Formula & Symmetry & Case & Functional & Remark & Result & measured \\
\hline
face-centered cubic Co & - & - & DFT (PBE) & - & density 8.974 g/cm³; average nearest-neighbor distance ⟨dNN⟩ 2.489 Å; cell length a 3.520 Å; average of the 12 shortest interatomic distances from the Co site 2.489 Å & density = 8.8 g/cm³ (fcc, 298 K), a = 3.55 Å (fcc (β), 293 K) \\
CaCo₃Sn₄O₁₂ & Im3̄, cubic & - & PBE+U & - & largest single-site spin moment (m_max) 2.690 Bohr magnetons & - \\
NbRe₃S₄Se₄ & P3m1, trigonal & - & DFT-LDA & - & mean density of states in a window of roughly ±0.4 eV centred on EF 0.740 states/eV per atom & - \\
InAl3Sb4 & R3m & - & PET-OMat-S (machine-learned potential) & - & minimum optical phonon frequency ω_min at the Γ point (imaginary modes negative) 31.16 cm⁻¹ & - \\
Hf₃Co₃GeSi₂ & P6̄2m, hexagonal & - & rVV10 & - & mean density of states in a window of roughly ±0.2 eV centred on EF 0.635 states/eV per atom; DOS spin polarization near EF 5.56 %; largest single-site spin moment (m_max) 0.261 Bohr magnetons & - \\
MoPtS₄ & - & 2D sheet & LDA (VWN) & - & mean density of states in a window of roughly ±0.2 eV centred on EF 0.526 states/eV per atom & - \\
elpasolite Cs₂LiLuCl₆ & - & - & PET-OMAD-S+D3(BJ) (machine-learned potential) & without LO-TO splitting & highest optical phonon frequency at Γ 358 cm⁻¹ & - \\
SrPb₂Cr₃O₉ & Fmm2, orthorhombic & - & PBE+U & - & cell length a 7.861 Å; lattice parameter b 23.46 Å; unit-cell edge length c 7.807 Å & - \\
TaMo₃S₅Se₃ & Pm, monoclinic & +1.5% uniaxial strain along [001], other dimensions held & PBE+D3(BJ) & - & average nearest-neighbor distance ⟨dNN⟩ 2.443 Å; shortest center-to-vertex distance in the S coordination polyhedron 2.407 Å; first-shell S bond distance (max.) 2.439 Å & - \\
AuScCl4 & C2/m & - & HSE06 hybrid DFT & - & computed minimum direct band gap 2.404 eV & - \\
Ni₄TiGeO₈ & F4̄3m, cubic & - & HSE03 & - & largest single-site spin moment (m_max) 1.693 Bohr magnetons & - \\
Ta₂WMoSe₈ & P3m1, trigonal & -1.5% uniaxial strain along [11-20] & PBE+D3(BJ) & - & mean strain normal to the load axis 0.256 % & - \\
Ti₂Sn₂SSe₇ & - & 2D sheet, on the lattice of Zr2Sn2SSe7 & r2SCAN meta-GGA & - & work function 6.06 eV & - \\
In₆Ga₂Se₅S₃ & P3m1, trigonal & +1.5% uniaxial strain along [1-100] & PBE+D3(BJ) & - & mh* (harmonic average over directions) 0.147 m_e; strain-induced change in total energy 1.114 meV/atom; axial stress under uniaxial loading (tensile positive) 0.932 GPa & - \\
Fe2RhCo & Cmcm & +3% biaxial strain in the (001) plane & DFT (PBE) & - & cell volume per atom 13.0 Å³/atom & - \\
TiW₂NbCo₈ & P3m1, trigonal & - & SevenNet-l3i5 (machine-learned potential) & - & modulus of rigidity (Hill average) 76.24 GPa; aggregate Young's modulus Y (VRH) 206.6 GPa; c11 368.7 GPa; c12 178.9 GPa; c13 171.3 GPa; c33 359.6 GPa & - \\